DFT results

DFT-HSE06 run on Ni5Ge, (100) film, about 11 Å thick finished: magnetic moment = 0.58 Bohr magnetons per atom
DFT (LDA) run on BaIrRhB2 (barium iridium rhodium boride) in I-4m2, (100) slab, 3.9 Å film (remark: doubtful: it includes the strain energy of another functional's geometry) finished: surface energy γ = 1.82 J m⁻²
DFT-PBEsol run on Fe4IrAl5 intermetallic in P4/mmm, (110) slab, 8.2 Å film finished: magnetic moment = 0.55 Bohr magnetons per atom
DFT-r2SCAN run on Rh2CoRu5Ni4 intermetallic in Cm finished: magnetic moment = 0.55 Bohr magnetons per atom
vdW-DF2 run on Ga4AsPSb2 in P-1 (remark: doubtful: it includes the strain energy of another functional's geometry) finished: alloy formation enthalpy from the C2/m parent compounds Ga2PSb and Ga2AsSb = 4.750 meV per atom
vdW-DF2 run on Hf4ZrTiN6 (hafnium zirconium titanium nitride) in P3, V(Hf)[0] (site 1 of 2), 36-atom cell finished: DOS within ~0.4 eV of EF = 0.296 states/eV per atom
DFT-PBEsol run on YbCuSb (ytterbium copper antimonide) in P63mc, (11-20) slab, 8.9 Å film (remark: 4f levels left out) finished: IP = 3.54 eV
DFT-PBEsol run on CsRbAu2 intermetallic in Amm2 (remark: without LO-TO splitting) finished: highest-frequency Γ mode without LO–TO splitting = 108 cm-1
HSEsol run on MgScNi intermetallic in P4/mmm, (110) slab, 9.0 Å film finished: E_vac − EF = 3.61 eV
DFT-PBEsol run on Ba3CaTe4 (barium calcium telluride) in Cmmm, Ca(Ba)[0] (site 2 of 2), 32-atom cell, from the pure elements finished: E_form = 0.31 eV
DFT-r2SCAN run on Ca2Au3Zn6 intermetallic in P31m, V(Zn)[0] (7-fold site), 33-atom cell, from the pure elements finished: E_form = 1.10 eV
DFT-PBEsol run on Zr10Ga6C (zirconium gallium carbide) in P-31m finished: stiffness matrix element C33 = 155.1 GPa, stiffness matrix element C44 = 67.96 GPa, polycrystalline Poisson's ratio ν (Hill average) = 0.272